bond cleavage in TiBr4* giving TiBr3* + Br* on Si-terminated C54-TiSi2(111) after preadsorption of 17.6 Ti atoms nm⁻², cell cross-section 1.36 nm^2 by RPBE//rev-vdW-DF2 (remark: the clean surface's value is doubtful) → transition-state destabilisation relative to the clean surface, both energies referenced to the gas (positive = less stable) -4.84 eV
the reaction MoCp(CO)2(NO)* → Mo(CO)2(NO)* + (Cp)* on Mo(110) precovered with 1.1 (Cp) per nm², 1.75 nm² cell by rev-vdW-DF2 (remark: this method missed its lab check on clean surfaces' barriers; DFT didn't follow the whole path; the clean surface's value is doubtful) → transition-state destabilisation relative to the clean surface, both energies referenced to the gas (positive = less stable) -0.15 eV
surface reaction RuO2_ads → RuO_ads + O_ads on Ru(0001) with 3.9 × 10¹⁴ cm⁻² of preadsorbed C, cell cross-section 1.02 nm^2 by optB88-vdW//rev-vdW-DF2 (remark: the same calculation in rev-vdW-DF2 missed its lab check on clean surfaces' barriers; the search may have missed a lower arrangement of the layer; the clean surface was searched harder than the layer) → transition-state destabilisation relative to the clean surface, both energies referenced to the gas (positive = less stable) 0.55 eV
the reaction HCHO* → HCO* + H* on Ir(111) precovered with 13.6 F per nm², 1.03 nm² cell by r2SCAN+rVV10//rev-vdW-DF2 (remark: the same calculation in rev-vdW-DF2 missed its lab check on clean surfaces' barriers; the clean surface's value is doubtful) → transition-state destabilisation relative to the clean surface, both energies referenced to the gas (positive = less stable) -0.37 eV
the reaction Rh(acac)3* + H* → Rh(acac)2* + Hacac* on Rh(111) precovered with 7.6 H per nm², 1.57 nm² cell, Hacac: acetylacetone (enol), acac: acetylacetonate by rev-vdW-DF2 (remark: this method missed its lab check on clean surfaces' barriers; the barrier may be too high, as the path starts above the reactants' lowest state; DFT didn't follow the whole path; the clean surface's cell may differ in width; the clean surface's value is doubtful) → transition-state destabilisation relative to the clean surface, both energies referenced to the gas (positive = less stable) 0.60 eV
reaction Ni(CO)4* → Ni(CO)3* + CO* on Al/Ni-terminated NiAl(110) precovered with 3.2 CH3 per nm², cell cross-section 0.94 nm^2 by r2SCAN+rVV10//rev-vdW-DF2 (remark: the same calculation in rev-vdW-DF2 missed its lab check on clean surfaces' barriers; it binds differently on the clean surface) → transition-state destabilisation relative to the clean surface, both energies referenced to the gas (positive = less stable) -1.57 eV
reaction H2* + Cl* → HCl* + H* on Al-terminated θ-CuAl2(001) precovered with 9.6 Cl per nm², cell cross-section 1.46 nm^2 by rev-vdW-DF2 (remark: this method missed its lab check on clean surfaces' barriers; the layer has a lower arrangement that the search missed; the barrier may be too high, as the path starts above the reactants' lowest state; the surface itself rearranges; may include a further rebuilding of the surface) → transition-state destabilisation relative to the clean surface, both energies referenced to the gas (positive = less stable) 0.48 eV
the reaction MoF6* → MoF5* + F* on Si-terminated tetragonal MoSi2(112) precovered with 9.7 F per nm², 1.24 nm² cell by RPBE//rev-vdW-DF2 (remark: the barrier may be too high, as the path starts above the reactants' lowest state; the surface itself rearranges; the layer rearranges into a higher form than its reference, and a lower one may exist; may include a further rebuilding of the surface; the clean surface's value is doubtful; the top lies below the separated reactants or products) → transition-state destabilisation relative to the clean surface, both energies referenced to the gas (positive = less stable) 1.96 eV